Computed values

GGA-PBE gives Mn2NiGaAl4 in Pmmm, orthorhombic an electronic DOS in a window of about ±0.2 eV centered on the Fermi energy of 0.469 states/eV per atom, a spin polarisation of the electronic states near the Fermi level of -16.58 % and a maximum atom-resolved spin moment of 2.539 μ_B.
DFT-LDA gives B2NP in P3m1, trigonal a formation energy of -0.5 eV atom⁻¹.
optB88-vdW predicts that TaSbBr in R3m, rhombohedral (at 1 GPa) has an electronic DOS in a window of about ±0.2 eV centered on the Fermi energy of 0.640 states/eV per atom.
GGA-PBEsol predicts that HfTiGe2 in Pmma (+3% biaxial strain in the (001) plane, other dimensions held) has a nearest-neighbor distance averaged over all atoms of 2.763 angstrom, a shortest bond length from Hf to its first coordination sphere of 2.763 angstrom and a distance from hafnium to the furthest atom in its first coordination sphere of 3.128 angstrom.
GGA-PBE predicts that Hf2HgN2 in P4mm has a ρ of 10.08 g/cm3, a nearest-neighbor distance averaged over all atoms of 2.195 angstrom, a lattice parameter a of 4.232 angstrom, a c-axis lattice parameter of 5.388 angstrom and a mean distance d_avg of the 4 nearest atoms from the Hf site of 2.163 angstrom.
LDA (VWN) predicts that CaCd2As2 in P-3m1 (-0.5% biaxial strain in the (0001) plane) (remark: doubtful: the gap is so narrow that the bands may be crossed or inverted) has a computed energy gap of 0.0 eV.
PET-OMAD-S (machine-learned potential) predicts that InGa2P3 in P3m1, trigonal (+0.5% biaxial strain in the (0001) plane) has a strain energy per atom of 0.511 meV atom⁻¹ and an average of the two in-plane principal stresses (tension taken as positive) of 0.747 GPa.
GGA-PBEsol predicts that rock-salt NbC in Fm-3m has a formation energy of -0.6 eV atom⁻¹. Experimentally, it has a formation enthalpy of -138.9 kJ/mol (298 K).